Simulation summary

When ScRhSi (Pnma) is calculated with r²SCAN, the volumetric mass density is 6.12 g cm⁻³, the energy above the lowest-energy combination of other phases is -78 meV atom⁻¹, the cohesive energy (E_coh) is 5.89 eV atom⁻¹ and the DOS at the Fermi level is 0.35 per eV per atom.

We ran r²SCAN on Ba2Au2Si (barium gold silicide) (Cmcm) and found that its volumetric mass density is 7.73 g cm⁻³, its energy above the lowest-energy combination of other phases is 57 meV atom⁻¹, its cohesive energy (E_coh) is 3.80 eV atom⁻¹ and its DOS at the Fermi level is 0.28 per eV per atom.